Calculated properties

- gaseous ZnMe2(NHMe2), name: (dimethylamine)dimethylzinc: binary-encounter-Bethe (BEB) theory on Hartree-Fock orbitals with an ωB97M-V threshold (remark: not checked against measurements) total electron-impact ionization cross section at 70 eV 16.9 Å², total electron-impact ionization cross section at 100 eV 16.7 Å², total electron-impact ionization cross section at 200 eV 13.6 Å², total electron-impact ionization cross section at 500 eV 8.27 Å², total electron-impact ionization cross section at 1000 eV 5.14 Å²
- gaseous ZnCpEt, name: (cyclopentadienyl)(ethyl)zinc: binary-encounter-Bethe (BEB) theory on Hartree-Fock orbitals with an ωB97M-V threshold (remark: not checked against measurements) total electron-impact ionization cross section at 70 eV 18.9 Å², total electron-impact ionization cross section at 100 eV 18.5 Å², total electron-impact ionization cross section at 200 eV 15.0 Å², total electron-impact ionization cross section at 500 eV 9.13 Å², total electron-impact ionization cross section at 1000 eV 5.66 Å²
- gaseous MnCl(CO)5, name: pentacarbonylchloromanganese: binary-encounter-Bethe (BEB) theory on Hartree-Fock orbitals with an ωB97M-V threshold (remark: not checked against measurements; its ionization threshold is unsure; Hartree-Fock's electronic state may differ from DFT's) total electron-impact ionization cross section at 70 eV 18.1 Å², total electron-impact ionization cross section at 100 eV 18.7 Å², total electron-impact ionization cross section at 200 eV 16.2 Å², total electron-impact ionization cross section at 500 eV 10.2 Å², total electron-impact ionization cross section at 1000 eV 6.40 Å²
- gaseous C2H5, name: ethyl radical: binary-encounter-Bethe (BEB) theory on Hartree-Fock orbitals with an ωB97M-V threshold (remark: not checked against measurements) total electron-impact ionization cross section at 70 eV 5.76 Å², total electron-impact ionization cross section at 100 eV 5.59 Å², total electron-impact ionization cross section at 200 eV 4.39 Å², total electron-impact ionization cross section at 500 eV 2.55 Å², total electron-impact ionization cross section at 1000 eV 1.54 Å²
- gaseous InMe2Et, name: ethyldimethylindium: binary-encounter-Bethe (BEB) theory on Hartree-Fock orbitals with an ωB97M-V threshold (remark: not checked against measurements) total electron-impact ionization cross section at 70 eV 16.0 Å², total electron-impact ionization cross section at 100 eV 15.6 Å², total electron-impact ionization cross section at 200 eV 12.4 Å², total electron-impact ionization cross section at 500 eV 7.40 Å², total electron-impact ionization cross section at 1000 eV 4.52 Å²
- gaseous MoCl3(OMe), name: trichloro(methoxo)molybdenum: binary-encounter-Bethe (BEB) theory on Hartree-Fock orbitals with an ωB97M-V threshold (remark: not checked against measurements; Hartree-Fock's electronic state may differ from DFT's) total electron-impact ionization cross section at 70 eV 16.7 Å², total electron-impact ionization cross section at 100 eV 16.5 Å², total electron-impact ionization cross section at 200 eV 13.2 Å², total electron-impact ionization cross section at 500 eV 7.84 Å², total electron-impact ionization cross section at 1000 eV 4.77 Å²
- gaseous GeMeCl, name: chloro(methyl)germanium: binary-encounter-Bethe (BEB) theory on Hartree-Fock orbitals with an ωB97M-V threshold (remark: not checked against measurements) total electron-impact ionization cross section at 70 eV 9.83 Å², total electron-impact ionization cross section at 100 eV 9.26 Å², total electron-impact ionization cross section at 200 eV 6.99 Å², total electron-impact ionization cross section at 500 eV 3.94 Å², total electron-impact ionization cross section at 1000 eV 2.35 Å²
- gaseous CoCl2(SMe2), name: dichloro(dimethyl sulfide)cobalt: binary-encounter-Bethe (BEB) theory on Hartree-Fock orbitals with an ωB97M-V threshold (remark: not checked against measurements; Hartree-Fock's electronic state may differ from DFT's) total electron-impact ionization cross section at 70 eV 17.7 Å², total electron-impact ionization cross section at 100 eV 17.2 Å², total electron-impact ionization cross section at 200 eV 13.8 Å², total electron-impact ionization cross section at 500 eV 8.24 Å², total electron-impact ionization cross section at 1000 eV 5.05 Å²
- gaseous GeH2(GeH3), name: (germyl)dihydridogermanium: binary-encounter-Bethe (BEB) theory on Hartree-Fock orbitals with an ωB97M-V threshold (remark: not checked against measurements) total electron-impact ionization cross section at 70 eV 9.14 Å², total electron-impact ionization cross section at 100 eV 8.34 Å², total electron-impact ionization cross section at 200 eV 6.02 Å², total electron-impact ionization cross section at 500 eV 3.28 Å², total electron-impact ionization cross section at 1000 eV 1.93 Å²
- gaseous LiBr, name: lithium bromide: binary-encounter-Bethe (BEB) theory on Hartree-Fock orbitals with an ωB97M-V threshold (remark: not checked against measurements) total electron-impact ionization cross section at 70 eV 7.21 Å², total electron-impact ionization cross section at 100 eV 6.48 Å², total electron-impact ionization cross section at 200 eV 4.63 Å², total electron-impact ionization cross section at 500 eV 2.51 Å², total electron-impact ionization cross section at 1000 eV 1.48 Å²
- gaseous Ru(PF3)4, name: tetrakis(trifluorophosphine)ruthenium: binary-encounter-Bethe (BEB) theory on Hartree-Fock orbitals with an ωB97M-V threshold (remark: not checked against measurements; Hartree-Fock's electronic state may differ from DFT's) total electron-impact ionization cross section at 70 eV 22.2 Å², total electron-impact ionization cross section at 100 eV 23.8 Å², total electron-impact ionization cross section at 200 eV 21.8 Å², total electron-impact ionization cross section at 500 eV 14.3 Å², total electron-impact ionization cross section at 1000 eV 9.13 Å²
- gaseous Ga(O)H, name: hydridooxogallium: binary-encounter-Bethe (BEB) theory on Hartree-Fock orbitals with an ωB97M-V threshold (remark: not checked against measurements) total electron-impact ionization cross section at 70 eV 5.34 Å², total electron-impact ionization cross section at 100 eV 5.31 Å², total electron-impact ionization cross section at 200 eV 4.48 Å², total electron-impact ionization cross section at 500 eV 2.88 Å², total electron-impact ionization cross section at 1000 eV 1.85 Å²
- gaseous Ti(SiCl3)Cl3, name: trichloro(trichlorosilyl)titanium: binary-encounter-Bethe (BEB) theory on Hartree-Fock orbitals with an ωB97M-V threshold (remark: not checked against measurements; Hartree-Fock's electronic state may differ from DFT's) total electron-impact ionization cross section at 70 eV 22.7 Å², total electron-impact ionization cross section at 100 eV 22.0 Å², total electron-impact ionization cross section at 200 eV 17.3 Å², total electron-impact ionization cross section at 500 eV 10.0 Å², total electron-impact ionization cross section at 1000 eV 6.03 Å²
- gaseous SnMe(NMe2), name: (dimethylamido)(methyl)tin: binary-encounter-Bethe (BEB) theory on Hartree-Fock orbitals with an ωB97M-V threshold (remark: not checked against measurements) total electron-impact ionization cross section at 70 eV 15.2 Å², total electron-impact ionization cross section at 100 eV 14.5 Å², total electron-impact ionization cross section at 200 eV 11.2 Å², total electron-impact ionization cross section at 500 eV 6.40 Å², total electron-impact ionization cross section at 1000 eV 3.84 Å²
- gaseous ZnEt2(OMe2), name: (dimethyl ether)diethylzinc: binary-encounter-Bethe (BEB) theory on Hartree-Fock orbitals with an ωB97M-V threshold (remark: not checked against measurements) total electron-impact ionization cross section at 70 eV 21.5 Å², total electron-impact ionization cross section at 100 eV 21.1 Å², total electron-impact ionization cross section at 200 eV 17.2 Å², total electron-impact ionization cross section at 500 eV 10.5 Å², total electron-impact ionization cross section at 1000 eV 6.47 Å²
- gaseous SiH3(NEt2), name: (diethylamino)silane: binary-encounter-Bethe (BEB) theory on Hartree-Fock orbitals with an ωB97M-V threshold (remark: not checked against measurements) total electron-impact ionization cross section at 70 eV 16.9 Å², total electron-impact ionization cross section at 100 eV 16.4 Å², total electron-impact ionization cross section at 200 eV 12.9 Å², total electron-impact ionization cross section at 500 eV 7.48 Å², total electron-impact ionization cross section at 1000 eV 4.51 Å²
- gaseous InClBr, name: bromochloroindium: binary-encounter-Bethe (BEB) theory on Hartree-Fock orbitals with an ωB97M-V threshold (remark: not checked against measurements) total electron-impact ionization cross section at 70 eV 10.9 Å², total electron-impact ionization cross section at 100 eV 10.4 Å², total electron-impact ionization cross section at 200 eV 8.17 Å², total electron-impact ionization cross section at 500 eV 4.82 Å², total electron-impact ionization cross section at 1000 eV 2.94 Å²
- gaseous Sb(vinyl)3, name: trivinylantimony: binary-encounter-Bethe (BEB) theory on Hartree-Fock orbitals with an ωB97M-V threshold (remark: not checked against measurements) total electron-impact ionization cross section at 70 eV 19.1 Å², total electron-impact ionization cross section at 100 eV 18.2 Å², total electron-impact ionization cross section at 200 eV 14.0 Å², total electron-impact ionization cross section at 500 eV 8.02 Å², total electron-impact ionization cross section at 1000 eV 4.81 Å²
- gaseous Hf(NHMe)4, name: tetrakis(methylamido)hafnium: binary-encounter-Bethe (BEB) theory on Hartree-Fock orbitals with an ωB97M-V threshold (remark: not checked against measurements; Hartree-Fock's electronic state may differ from DFT's) total electron-impact ionization cross section at 70 eV 25.6 Å², total electron-impact ionization cross section at 100 eV 25.0 Å², total electron-impact ionization cross section at 200 eV 20.0 Å², total electron-impact ionization cross section at 500 eV 11.8 Å², total electron-impact ionization cross section at 1000 eV 7.15 Å²
- gaseous Co(CO)3(NO), name: tricarbonyl(nitrosyl)cobalt: binary-encounter-Bethe (BEB) theory on Hartree-Fock orbitals with an ωB97M-V threshold (remark: not checked against measurements; its ionization threshold is unsure; Hartree-Fock's electronic state may differ from DFT's; spin-contaminated) total electron-impact ionization cross section at 70 eV 11.5 Å², total electron-impact ionization cross section at 100 eV 12.3 Å², total electron-impact ionization cross section at 200 eV 11.1 Å², total electron-impact ionization cross section at 500 eV 7.35 Å², total electron-impact ionization cross section at 1000 eV 4.69 Å²
- gaseous Hf(vinyl)(OMe)3, name: trimethoxo(vinyl)hafnium: binary-encounter-Bethe (BEB) theory on Hartree-Fock orbitals with an ωB97M-V threshold (remark: not checked against measurements; Hartree-Fock's electronic state may differ from DFT's) total electron-impact ionization cross section at 70 eV 21.3 Å², total electron-impact ionization cross section at 100 eV 21.1 Å², total electron-impact ionization cross section at 200 eV 17.3 Å², total electron-impact ionization cross section at 500 eV 10.4 Å², total electron-impact ionization cross section at 1000 eV 6.38 Å²
- gaseous RuS, name: ruthenium monosulfide: binary-encounter-Bethe (BEB) theory on Hartree-Fock orbitals with an ωB97M-V threshold (remark: not checked against measurements; Hartree-Fock's electronic state may differ from DFT's) total electron-impact ionization cross section at 70 eV 10.1 Å², total electron-impact ionization cross section at 100 eV 9.46 Å², total electron-impact ionization cross section at 200 eV 7.27 Å², total electron-impact ionization cross section at 500 eV 4.20 Å², total electron-impact ionization cross section at 1000 eV 2.53 Å²
- gaseous MoOCl(OiPr), name: chloro(isopropoxo)oxomolybdenum: binary-encounter-Bethe (BEB) theory on Hartree-Fock orbitals with an ωB97M-V threshold (remark: not checked against measurements; Hartree-Fock's electronic state may differ from DFT's) total electron-impact ionization cross section at 70 eV 16.9 Å², total electron-impact ionization cross section at 100 eV 16.9 Å², total electron-impact ionization cross section at 200 eV 13.9 Å², total electron-impact ionization cross section at 500 eV 8.35 Å², total electron-impact ionization cross section at 1000 eV 5.12 Å²
- gaseous TiH2F, name: fluorodihydridotitanium: binary-encounter-Bethe (BEB) theory on Hartree-Fock orbitals with an ωB97M-V threshold (remark: not checked against measurements; Hartree-Fock's electronic state may differ from DFT's; an electronic state is unsure) total electron-impact ionization cross section at 70 eV 5.27 Å², total electron-impact ionization cross section at 100 eV 5.25 Å², total electron-impact ionization cross section at 200 eV 4.39 Å², total electron-impact ionization cross section at 500 eV 2.73 Å², total electron-impact ionization cross section at 1000 eV 1.70 Å²